First-principles data

GGA-PBE run on tetragonal iron gallium silicide (Fe9Ga2Si) in I4/mmm finished: magnetic moment per atom = 1.49 μB/atom
GGA-PBE run on WTa3N2 in Imm2 finished: formation energy = -0.68 eV/atom
LDA run on Ga2AsBr in R3m, +1% biaxial strain in the (0001) plane, other dimensions held (remark: without LO-TO splitting) finished: highest optical phonon frequency at Γ = 278 cm^-1
GGA-PBEsol run on tetragonal Mn-Co-Ga-Pb compound Mn3Co3GaPb in P4mm (remark: doubtful) finished: spin polarization near EF = -36.61 %
r²SCAN run on orthorhombic lithium aluminum tantalum phosphide (LiAlTaP3) in Ama2, [001], [010] shear strain component = +1.5% finished: mean density of states in a window of roughly ±0.4 eV centred on EF = 0.259 states/eV per atom
PET-OMat-S (machine-learned potential) run on monoclinic cobalt nickel silicide (Co3Ni2Si10) in C2/m finished: bulk modulus K = 157 GPa
PET-OMat-S (machine-learned potential) run on orthorhombic hafnium zirconium molybdenum silicide (HfZrMo2Si2) in Pmc2_1, -1.6% isotropic strain within the (001) plane finished: mean atomic volume = 16.5 Å³/atom
rev-vdW-DF2 run on trigonal TiPtP2F2 in P3m1, 1.5 GPa (remark: doubtful: the gap is so narrow that the bands may be crossed or inverted) finished: calculated band gap = 0.11 eV
PET-OMat-S (machine-learned potential) run on Ta3NbO10 in Pmm2 finished: mean atomic volume = 12.9 Å³/atom
PET-OMAD-S+D3(BJ) (machine-learned potential) run on TiO2 in P3121, +2% biaxial strain in the (0001) plane, other dimensions held finished: E(ε) − E(0) = 0.680 meV per atom, average in-plane stress (σxx + σyy)/2 (tensile > 0) = 0.350 GPa
PBEsol+SOC run on orthorhombic cobalt nickel silicide (CoNi2Si6) in Immm finished: mean density of states in a window of roughly ±0.2 eV centred on EF = 0.149 states/eV per atom
GGA-PBEsol run on La4Zr3O12 in R-3, -0.5% biaxial strain in the (0001) plane finished: mean atomic volume = 13.4 Å³/atom